First-principles data

According to RPBE//rev-vdW-DF2, the reaction AlH₃Cl* + CoCl* → AlH₂Cl* + CoHCl* on the Al/Co-terminated CoAl(110) surface (remark: this method puts whole depositions too far uphill; the program warned about an electronic state) has a ΔE_rxn (species adsorbed separately) of -0.59 eV.

According to rev-vdW-DF2//r2SCAN+rVV10, the etch step *GeF2 + HF(g) → *GeF2-F + H (on 1 O) (HF splitting its H-F bond) on fluorinated rutile GeO2(110), with 5.6 terminal F and 5.6 bridging F per nm² (at a site with one Ge that starts bonded to O at 1.84, O at 1.84, O at 1.86, O at 1.86, F at 1.92 and F at 1.92 Å, 1.07 nm² cell) (remark: not checked against measurements; other bonds change too; sensitive to the slab's thickness; the product isn't quite the equation's) has an energy of reaction (infinitely separated reactants to product) of 1.54 eV.

According to rev-vdW-DF2//r2SCAN+rVV10, the etch step *CuF + *F → CuF2(g) (the Cu is an adatom, and takes F from the terrace) on Cu(100) with 1.0 F per nm² on its terrace (1.01 nm² cell) (remark: not checked against measurements) has an energy of reaction to the adsorbed products, desorption energy not included of -0.18 eV.

According to r2SCAN+rVV10//rev-vdW-DF2, the reaction Ru(chd)(CO)* → Ru(CO)* + chd* on Ru/Si-terminated CsCl-type RuSi(110) (chd: 1,3-cyclohexadiene) (remark: this method puts whole depositions too far uphill) has a ΔE_rxn (species adsorbed separately) of 0.99 eV.

At the rev-vdW-DF2//r2SCAN+rVV10 level, the reaction HfCl3* → HfCl2* + Cl* (further dissociation; following HfCl4 → HfCl3* + Cl*; the grafted Hf is bonded to three O of the surface) on uncovered (0001) face of alpha-phase Al₂O₃ (1.37 nm² cell) (remark: not checked against measurements; the initial surface has a lower form) shows a net energy change on reaction, ΔE of 0.98 eV and a best-site reaction energy to the product, among the sites sampled of -0.72 eV.

At the optB88-vdW//rev-vdW-DF2 level, Ni(tmeda)Cl₂* + AlH₂* → Ni(tmeda)Cl* + AlH₂Cl* on the Al/Ni-terminated NiAl(110) surface (tmeda: tetramethylethylenediamine) (remark: this method puts whole depositions too far uphill) shows a ΔE_rxn (species adsorbed separately) of -1.40 eV.

At the RPBE//rev-vdW-DF2 level, the surface reaction Si₃H₈(ad) → SiH₃SiH₂SiH₂(ad) + H(ad) on the Si termination of tetragonal MoSi₂(112) in the presence of preadsorbed Si (16.9 atoms per nm²) (1.24 nm² cell) (remark: not checked against measurements; the surface itself rearranges; the layer rearranges into a lower form than its reference; the layer has a lower arrangement that the search missed) shows a ΔE_rxn (species adsorbed separately) of -1.26 eV.

According to r2SCAN+rVV10, the reaction O-H* + HfCp(NMe2)3 → O-Hf(C5H5)(NMe2)2* + HNMe2 (HfCp(NMe2)3 = (cyclopentadienyl)tris(dimethylamido)hafnium) at a full inhibitor layer of ethanol (bound by EtOH + OH* → C2H5O* + H2O; 5.9 per nm²) on amorphous HfO₂ surface bearing 6.7 OH groups per nm² (1.19 nm² cell) (remark: not checked against measurements; a surface atom is drawn up, over an unknown barrier; one patch of a glass that a learned potential made) has an energy change of reaction from isolated reactants to adsorbed products of 1.05 eV and a reaction energy from the separated reactants to the separated products of 0.67 eV.

According to HSE06-D3(BJ)//r2SCAN+rVV10, the etch step (*O)2SiF2 + CF4(g) → (*O)SiF3 + *OCF3 (CF4 breaking the Si-O back bond) on amorphous SiO₂ surface with 4.1 fluorine atoms per square nanometer (at the Si that starts bonded to F at 1.56, F at 1.58, O at 1.60 and O at 1.61 Å, whose 1.61 Å bond breaks, 1.45 nm² cell) (remark: not checked against measurements; an adsorbed atom ends beneath the surface; one patch of a glass that a learned potential made; one site of one small amorphous model; the surface is metastable, as it has a lower form) has a relative energy of the product at the best site found (separated reactants as zero) of 0.18 eV.

According to optB88-vdW//rev-vdW-DF2, the reaction CH3OH* → CH3O* + H* on Mo(110) precovered with 2.3 (Cp) per nm² (1.75 nm² cell) (remark: not checked against measurements) has a ΔE_rxn (species adsorbed separately) of -1.52 eV.

According to rev-vdW-DF2, the reaction TiCp(NH)Cl* → TiCpNCl* + H* on N/Ti-terminated TiN(100) (remark: this method puts whole depositions too far uphill) has a ΔE_rxn (species adsorbed separately) of 1.00 eV.

According to optB88-vdW//rev-vdW-DF2, the reaction Ru(cymene)(tmm)* → Ru(tmm)* + cymene* on Ru(0001) (cymene: p-cymene, tmm: trimethylenemethane) (remark: this method puts whole depositions too far uphill) has a ΔE_rxn (species adsorbed separately) of -2.71 eV.

According to optB88-vdW//rev-vdW-DF2, the reaction CH3CH2CH* → CH3CH2C* + H* on Ni/Si-terminated NiSi(010) (axes b < a < c) (remark: not checked against measurements) has a ΔE_rxn (species adsorbed separately) of 0.24 eV.

At the RPBE//rev-vdW-DF2 level, the reaction Mo((CH3)3CNH)(NH2)* + H* → Mo(NH2)* + (CH3)3CNH2* on Mo/N-terminated β-Mo2N(001) (remark: this method puts whole depositions too far uphill; the program warned about an electronic state) shows a ΔE_rxn (species adsorbed separately) of 0.96 eV.

At the rev-vdW-DF2 level, the reaction AlH2(N(CH3)2)* → AlH2* + N(CH3)2* on Al-terminated Al3Ta(110) (remark: this method puts whole depositions too far uphill) shows a ΔE_rxn (species adsorbed separately) of 0.56 eV.

According to rev-vdW-DF2, CH₂CHCH* → C₂H₂* + CH₂* on Si-terminated RhSi(011) (MnP-type, b < a < c) (remark: not checked against measurements) has a ΔE_rxn (species adsorbed separately) of 0.66 eV.